DFT results

Sn5Pb4Si3 (P3m1), at 1 GPa by optB88-vdW => theoretical band gap E_g 0.0 eV
CH₃Cl₃Sn (#62), applied [001]–[010] shear of +2.4% by GLLB-SC => theoretical band gap E_g 6.2 eV
C₉H₆FeO₈ (#2), pressurized to 1.5 GPa by HSE06+D3(BJ) => theoretical band gap E_g 3.7 eV
C₁₂H₄P₂Se₂ (#2), pressurized to 6 GPa by HSE06+D3 => theoretical band gap E_g 0.7 eV
alpha-CO by r²SCAN50 => theoretical band gap E_g 11.6 eV
OsCl4 (Cmmm), -1% biaxial strain in the (001) plane by HSE06+D3 => theoretical band gap E_g 2.1 eV
Pb₂CoTeO₆ (#148) by DFT (r2SCAN) => theoretical band gap E_g 1.5 eV
Ti₂InN (#160), under biaxial strain of -3% in the (112̄0) plane by HLE17 => theoretical band gap E_g 0.0 eV [expt.: unstrained Ti2InN (Cr2AlC type, P63/mmc): band gap = 0 eV (a metal, no gap)]
ordered Sr₂Zn₀.₅Cd₀.₅Si₂OS₆ (#81) by hybrid DFT (HSE06) => theoretical band gap E_g 4.4 eV
KMgCuTe₂ (#13) by hybrid DFT (HSE06) => theoretical band gap E_g 2.7 eV
C₁₀H₄N₂S₂ (#14), under biaxial strain of +2% in the (010) plane by DD-r²SCANH => theoretical band gap E_g 3.8 eV
CdZnPbO₄ (#10) by hybrid DFT (HSE06) => theoretical band gap E_g 1.3 eV
Ir₈Ni₃ (#12), pressurized to 7.5 GPa by WC => theoretical band gap E_g 0.0 eV
ordered Hf₀.₇₅Ti₀.₂₅Fe₂ (#160), under biaxial strain of +1.5% in the (101̄0) plane by PBEsol+DMFT => theoretical band gap E_g 0.0 eV
Fe₂Pt₃Ni₂ (#12) by DFT (r2SCAN) => theoretical band gap E_g 0.0 eV
Y3PdIn5 (P-62m) by r²SCAN-L => theoretical band gap E_g 0.0 eV